DFT results

## Sc<sub>3</sub>CoAl<sub>3</sub>Sn<sub>2</sub> (space group No. 189)
optB88-vdW results
enthalpy of formation: -0.6 eV/atom